Simulation summary

When Pt(MeCp)Me3 adsorbed on Si(111), with one CH3 on each top Si atom (adsorbed without dissociation, 0.87/nm²) is calculated with r2SCAN+rVV10, the shortest nonbonded H···H distance between adsorbate and surface is 2.31 Å and the largest change in C–C bond distance upon adsorption is 0.011 Å.

When SiMe4 adsorbed on 4H-SiC(0001), with one H on each top Si atom (adsorbed without dissociation, 1.02/nm²) is calculated with r2SCAN+rVV10, the shortest nonbonded H···H distance between adsorbate and surface is 2.48 Å.